Computed values

formula & case & functional & remark & result \\
\hline
Zr at the Al Σ3 (112)[1$\bar{1}$0] symmetric tilt GB (fcc) & most stable site, one solute atom per 0.78 nm² & DFT (r2SCAN) & may depend on the cell's size & shortest Zr-Al distance from the solute 2.85 Å; Bader charge of the Zr solute 0.91 e; Voronoi volume of the Zr solute 17.8 Å³ \\
Zr at the Al(111)/TiN(111) coincidence interface with Ti-terminated TiN & most stable site, one solute atom per 0.90 nm², matched at 13:12 surface cells, rotated by 16.1°, TiN strained by -1.7% and -1.7% & DFT (r2SCAN) & an idealized interface, with no sites tried inside the TiN; may depend on the cell's size & shortest Zr-Al distance from the solute 2.81 Å; Bader charge of the Zr solute 0.78 e; Hirshfeld magnetic moment of the Zr solute 0.00 μB; Voronoi volume of the Zr solute 17.0 Å³ \\